DFT results

CsTlTiO3 (P21/m, No. 11) by HSEsol → theoretical bandgap 3.82 eV
KYb(CO3)2 (R-3) by r²SCAN → atomic volume 13.7 Å^3/atom
BaFe2O4·H2O (P1, No. 1) by PBE → atomic volume 12.5 Å^3/atom
CsSrBrCl2 (P4/mbm, No. 127) by r2SCAN+rVV10 → density ρ 3.37 g/cm³, cohesion energy 3.91 eV per atom
EuScF6 (Fm-3m, No. 225) by r²SCAN → density ρ 3.36 g/cm³, formation energy with respect to competing phases 69 meV per atom, cohesion energy 5.49 eV per atom
LuAu (Cmcm, No. 63) by r²SCAN → bulk modulus 100 GPa
KGdO2 (R-3m, No. 166) by PBE → bulk modulus 76 GPa
Ca2Rh5B4 (Fmmm, No. 69) by PBE → shear modulus G 83 GPa, elastic modulus 211 GPa
Hf4Ru7As6 (Im-3m) by PBE → total magnetic moment per atom 0.00 Bohr magnetons per atom
Ta3Mo2CN2 (I4/mmm) by PBE → heat of formation -0.68 eV per atom
Ra2YPaO6 (I4/m, No. 87) by HSE06 → theoretical lowest direct bandgap 5.60 eV, density ρ 8.40 g/cm³
Cs2RbI3 (I4/mmm, No. 139) by r²SCAN → total magnetic moment per atom 0.00 Bohr magnetons per atom
Rb2KYBr6 (P42/m) by HSE06 → theoretical lowest direct bandgap 5.45 eV
AgBPO2F5 (P1, No. 1) by HSE06 → theoretical bandgap 5.50 eV
CsCu3O2 (P63/mmc, No. 194) by r²SCAN → density ρ 4.59 g/cm³, formation energy with respect to competing phases 10 meV per atom, cohesion energy 3.82 eV per atom
LuCo5 (P6/mmm, No. 191) by r²SCAN → atomic volume 13.4 Å^3/atom